According to ωB97M-V/SMD//B3LYP-D4, the acid hydrolysis of the Si–C bond in Si(OH)3-CH2SiH3 (a cluster model of SiC or SiCO) by H3O⁺ in aqueous solution (reactants plus 2 explicit H2O, etchant conc. 1 M, dissociative mechanism) (remark: this method missed its lab check; probably too high, as the hydronium must stay beside the bond) has a Gibbs energy of the reactant complex relative to the separated reactants (25 °C) of 26.9 kJ/mol, a Gibbs energy of the first transition state relative to the separated reactants (H transfer, 25 °C) of 150.6 kJ/mol, a Gibbs energy of the first intermediate relative to the separated reactants (with the bond whole, 25 °C) of 122.6 kJ/mol, a Gibbs energy of the second intermediate relative to the separated reactants (with the bond broken and nothing in its place, 25 °C) of 103.0 kJ/mol, a Gibbs energy of the third transition state relative to the separated reactants (Si-O forms, 25 °C) of 118.4 kJ/mol and a Gibbs energy of the product complex relative to the separated reactants (25 °C) of -49.7 kJ/mol.
According to PBE0-D3(BJ)//ωB97X-D3(BJ), the gas-phase ion-pair formation e⁻ + HfMe(NMe2) → Hf(NMe2)⁺ + CH3⁻ + e⁻ (remark: not checked against measurements; the spin-orbit correction may lower a closed shell slightly too much) has a thermochemical threshold energy at 0 K of 8.94 eV.
At the DFT-r2SCAN level, N at the O position neighboring H in an interstitial position in cubic scandium oxide (charge 0, C1 symmetry, local vibrational mode: the highest of 2, mainly a stretch of N-H) shows a harmonic wavenumber of 3316 cm-1, a harmonic wavenumber (D in place of the defect's H) of 2421 cm-1 and a harmonic wavenumber (¹⁵N in place of ¹⁴N at the defect's N) of 3309 cm-1.
According to transition-state theory on r2SCAN+rVV10, the reaction NH2(g) + H* → NH3(g) (abstraction by a radical) at a surface Si atom on H-covered 4H-SiC(0001) (0.98 nm² cell) (remark: this method missed its lab check on barriers) has a log10 of the rate of crossing the barrier in s⁻¹ (from the gas at 1 Torr, per free site, 1100 °C) of 4.3, a log10 of the rate of crossing the barrier in s⁻¹ (from the gas at 1 Torr, per free site, 1350 °C) of 4.4 and a log10 of the rate of crossing the barrier in s⁻¹ (from the gas at 1 Torr, per free site, 1600 °C) of 4.5.